Simulation summary

crystal & space group & case & functional & remark & WF [eV] \\
\hline
AuCa$_{2}$Pd & No. 11 & (010) surface plane, 6.7 Å thick film & GGA-PBEsol & - & 3.3 \\
CaH$_{4}$Pt & - & (001) surface slab, film thickness ~10 Å, plane indexed on the ordered lattice, Br replacing the outermost H atoms & HSE & doubtful: this k-mesh is coarse for a metal & 3.3 \\
CaCo$_{4}$In$_{6}$ & No. 121 & (100) surface plane, 9.9 Å thick film & r²SCAN & - & 4.0 \\
CuFe$_{2}$Zr$_{3}$ & No. 123 & (110) surface plane, 6.6 Å thick film & LDA & - & 4.3 \\